First-principles data

Crystal	System	Functional	Average Au–N bond distance to the ligand ring [angstrom]	Average Au–O distance to the hydroxo ligands [angstrom]	Number of hydrogen bonds donated to outer-sphere water molecules	Count of accepted hydrogen bonds from outer-sphere water
[Au(CH2N5)(OH)]- (solvent: water)	linear, singlet, ligand bound by 1 ring N; ligand, in any protonation state: 5-aminotetrazolate	B3LYP-D4/C-PCM with 12 explicit outer waters	2.014	2.027	1	7